Calculated properties

crystal & space group & functional & dip position in the reflection spectrum [nm] & reflectivity at the bottom of the spectral dip [%] \\
\hline
Cu2HgSnTe2S2 & Fmm2, orthorhombic & r2SCAN+rVV10 & 670 & 30 \\
Ti2PdCu3Al2 & P-4m2, tetragonal & r2SCAN & 420 & 38 \\
Sc2TiIr3 & P4/mmm & r2SCAN & 480 & 45 \\
Ca3Zn4Ga4 & Immm, orthorhombic & r2SCAN & 460 & 39 \\
La2CoAgIn & P4/mmm, tetragonal & r2SCAN & 520 & 45 \\
WOs3 & P63/mmc & r2SCAN & 600 & 48 \\
YZr2Ga6 & P6/mmm, hexagonal & r2SCAN & 460 & 45 \\
Y3Rh4In & P4/mmm, tetragonal & r2SCAN & 440 & 37 \\
SrMgCu2Zn2 & P-3m1 & r2SCAN & 520 & 50 \\
ScTiCo & P-62m & r2SCAN & 600 & 49 \\
HfIrPdZn & I-4m2, tetragonal & r2SCAN & 520 & 46 \\
Ba2PtAg3Sn4 & P-4m2 & r2SCAN & 530 & 40 \\
rock-salt titanium nitride & - & r2SCAN & 430 & 10 \\
LaPd8Cu4 & I4/mmm & r2SCAN & 480 & 51 \\
YZrMn4Ge4 & P4/mmm & r2SCAN & 510 & 44 \\
La2YIn3 & P4/mmm, tetragonal & r2SCAN & 600 & 58 \\
MgAg2Ga2 & R-3m, rhombohedral & r2SCAN & 670 & 67 \\
Zr3Ru2Au & P4/mmm & r2SCAN & 400 & 43 \\
Y2AgGa2 & P4/mbm, tetragonal & r2SCAN & 510 & 40 \\
rock-salt praseodymium arsenide & - & r2SCAN+rVV10 & 540 & 33 \\
Y3RhPt2ZnIn2 & Amm2, orthorhombic & r2SCAN & 560 & 40 \\
LiLa2Rh4As3 & P-4m2 & r2SCAN & 550 & 45 \\
Mo2IrPd & Pmm2, orthorhombic & r2SCAN & 740 & 57 \\
TaVP & P-62m, hexagonal & r2SCAN & 460 & 56 \\